Q: What does HSE06 on r²SCAN geometries give for an O atom (bonded to 2 In and 2 Ga; 2.75 Å from the defect) at an O vacancy holding one H (charge -1; as H on metal; the missing O was bonded to 1 In and 2 Ga; nearest metals Ga at 1.6 Å, In at 2.1 Å, Ga at 2.5 Å, Zn at 3.4 Å and In at 3.5 Å) in underdense amorphous InGaZnO4 of density 5.53 g/cm³ (remark: such values missed their lab check; a learned potential made the glass; metals trap two of the electrons, and in HSE06 such forms are almost never as stable as charge +1; includes a lasting rearrangement of the glass)?
A: The ¹⁷O QCC (C_Q) is 2.45 MHz.